Calculated properties

Crystal; Symmetry; Case; Method; Remark; Result
MnSTe; Pca2_1; (100)-oriented surface, slab thickness = 5.9 Å; MACE-MPA-0 (machine-learned potential); -; specific surface energy 0.2 J m-2
LaH2F; P6/mmm; (11-20) surface, 4.1 Å film; PBE+D3(BJ); doubtful: it includes the strain energy of another functional's geometry; specific surface energy 0.6 J m-2
Pb5S2Se2Te; R-3m; (11-20)-oriented surface, slab thickness = 4.3 Å; DFT (PBE); -; CBM depth below vacuum 3.2 eV
calcite-type strontium carbonate; R-3c; substitutional Cd impurity at the Sr site, 1 in every 8 substituted; HSE06@PBE; -; "calculated max. energy gap near E_F 5.982 eV; calculated E_gap (HOMO-LUMO) 5.982 eV"